Calculations on cubic Pd$_7$Zn in Fm$\bar{3}$m, No. 225 with PBEsol+SOC yield a density of states within about 0.2 eV of the Fermi level of 1.529 states/eV per atom.
Calculations on rhombohedral TiTaC in R3m, No. 160 with mBEEF yield a density of states within about 0.2 eV of the Fermi level of 0.658 states/eV per atom, a mean Fermi velocity of 3.702 10⁵ m/s, a Drude plasma energy (mean over directions) of 4.583 eV, a Drude plasma energy (in the basal plane) of 4.282 eV, a Drude plasma energy (along c) of 5.133 eV and a resistivity times mean free path, ρλ (mean over directions) of 10.12 10⁻¹⁶ Ω m².
Calculations on TaZr2S5Se in P3m1 (on the lattice of TaMo2S5Se) with HSE06+D3(BJ) yield a density of states within about 0.2 eV of the Fermi level of 0.283 states/eV per atom.
With r2SCAN, we obtain for TiTaNb in P3m1 a density of states within about 0.2 eV of the Fermi level of 1.387 states/eV per atom, a mean Fermi velocity of 3.054 10⁵ m/s, a Drude plasma energy (mean over directions) of 5.301 eV, a Drude plasma energy (in the basal plane) of 4.797 eV, a Drude plasma energy (along c) of 6.186 eV and a resistivity times mean free path, ρλ (mean over directions) of 7.077 10⁻¹⁶ Ω m².